First-principles data

We ran WC on KBiSSe(11-20) (R3m) (8.3 Å film) and found that its E_vac − E_VBM is 4.43 eV.
We ran TASK on calcium fluoride(311) (Fm-3m) (11.5 Å film) and found that its E_vac − E_VBM is 7.60 eV. In the lab, CaF2 (Fm-3m) shows an ionisation energy of 11.96 eV (printed as work function, Fermi energy plus half the gap).
When RbGeO6I(11-20) (P312) (10.1 Å film) is calculated with MGGAC, the E_vac − E_VBM is 6.78 eV.
When AlB3N4(11-20) (R3m) (4.0 Å film) is calculated with HSE12, the E_vac − E_VBM is 6.33 eV.